Simulation summary

Calculations on Zn diffusing by the vacancy mechanism in tantalum monocarbide (Fm-3m, cubic) (on C's site, paired with a vacancy of C) with optB86b-vdW on r2SCAN geometries (remark: not checked against measurements) yield a solute–vacancy binding energy (positive = attractive) of 0.06 eV. Calculations on Ge diffusing by the vacancy mechanism in ruthenium monoaluminide (Pm-3m, cubic) (on Al's site, paired with a vacancy of Al) with RPBE on r2SCAN geometries (remark: not checked against measurements; a structure wasn't relaxed in its final electronic state; the vacancy wasn't relaxed in its final electronic state) yield a solute–vacancy binding energy (positive = attractive) of 0.10 eV. Calculations on Ga migration by the vacancy mechanism in NiSi (Pnma) (on Si's site, paired with a vacancy of Si, axes b < a < c) with RPBE on r2SCAN geometries (remark: not checked against measurements) yield a solute–vacancy binding energy (positive = attractive) of -0.04 eV. With PBEsol on r2SCAN geometries, we obtain for Cu diffusing by the vacancy mechanism in pentatitanium trisilicide (P6_3/mcm, hexagonal) (on Ti's site, paired with a vacancy of Ti) (remark: not checked against measurements) a solute–vacancy binding energy (positive = attractive) of 0.11 eV.